ωB97M-V//ωB97X-D3(BJ) gives gaseous Co((CH3)3CNH)(CO)3 (remark: a ground state's spin is unsure) a S–T gap (E_singlet − E_triplet) of 26.3 kJ mol⁻¹. ωB97M-V//ωB97X-D3(BJ) gives gaseous Ru(SiHCl2)Cl3 a S–T gap (E_singlet − E_triplet) of 3.1 kJ mol⁻¹.